Computed values

| crystal | system | method | remark | dopant scattering strength for electrons 0.00 eV from the band edge at scattering vector 0.71 Å⁻¹, as rms matrix element times cell volume [eV Å³] |
|---|---|---|---|---|
| Te-site-doped 2H-MoTe<sub>2</sub> (P63/mmc) with an atomic ratio Se/(Te + Se) of 1% (2.6×10²⁰ cm⁻³) | layered crystal in bulk form, neutral dopant superlattice, r2SCAN+rVV10 cell parameters of the undoped host, SOC excluded | LAK on r2SCAN+rVV10 geometries | not checked against measurements | 14 |